First-principles data

Co4K10O9 (space group P1) by r2SCAN+U -> formation energy from the elements -1.4 eV atom⁻¹
Sr6BiAlB6O18 (space group R-3), (10-11) surface plane by r²SCAN -> surface energy 1.1 J/m^2
In2Ba4Te2S5 (space group P4/mbm) by r2SCAN+rVV10 -> crystallographic density D_x 5.13 g cm⁻³, decomposition energy (negative if stable) -26 meV atom⁻¹, E_coh per atom 4.46 eV atom⁻¹
HfSe2S (space group P-1) by r2SCAN+rVV10 -> formation energy from the elements -1.3 eV atom⁻¹
SnAg6Mg (space group P4/mmm) by r²SCAN -> width of the hyperbolic energy window 0.00 eV, chroma √(a*² + b*²) 9, lightness in CIE L*a*b* colour space 90, colour coordinate a* -2, b* (yellowness/blueness) 8.6, smallest eigenvalue of the plasma frequency tensor 7.07 eV
ordered ZnTe0.5S0.5 (space group Cm) by AMSET without the carriers' screening of phonons (r2SCAN's bands fitted to HSE06's, with spin-orbit coupling) -> fraction of hole scattering due to polar phonons in the pure crystal at 600 K 90 %, ratio of the maximum p-type power factor along the best axis to the worst-axis power factor at the same carrier concentration (AMSET, 600 K) 53.7, (S²σ)_max for hole doping along the highest-PF axis (AMSET, T = 600 K) 31.7 μW/(cm K²), AMSET electrical conductivity at 600 K for a hole concentration of 10¹⁹ cm⁻³ 29 S/cm, μ_h (p = 10¹⁹ cm⁻³, 600 K, AMSET) 18 cm2/V·s
Pt2Mn (space group I4_1/amd), (112) surface plane by r²SCAN -> surface energy 2.1 J/m^2
SnRe5Ti6 (space group Immm) by r²SCAN -> bulk modulus 213 GPa
Hg3BeS4 (space group I-42m) by ensemble Monte Carlo (on r2SCAN's valleys corrected by HSE06) -> average electron velocity over the first 50 nm at 100 kV/cm 2.91 10⁷ cm/s, v_drift (electrons, F = 100 kV/cm) 1.36 10⁷ cm/s
Ta4Sr3O12 (space group Im-3) by Boltzmann equation in r2SCAN (remark: without scattering by electrons; metallic, and in good metals electrons carry most of the heat; the lattice part leaves out scattering by electrons, so may be too high) -> Wiedemann–Franz estimate of the electron thermal conductivity in r2SCAN at 300 K 52.00 W/m-K, ratio of maximum to minimum directional lattice thermal conductivity at 300 K from the Boltzmann transport equation with the r2SCAN functional 1.00, smallest eigenvalue of the κ_L tensor at 300 K (r2SCAN-BTE) 6.53 W/m-K, r2SCAN direction-averaged lattice thermal conductivity κ_L at 300 K 6.53 W/m-K
Al2ZnHf (space group P4/mmm), (212) surface plane by r²SCAN -> work function 4.2 eV
1T-NbTe2 (space group P-3m1) by vdW-DF-cx -> crystallographic density D_x 7.51 g cm⁻³, decomposition energy (negative if stable) 44 meV atom⁻¹, total DOS at the Fermi energy 0.71 per eV per atom; vs measured: NbTe2 (C2/m): density = 7.6 g/cm³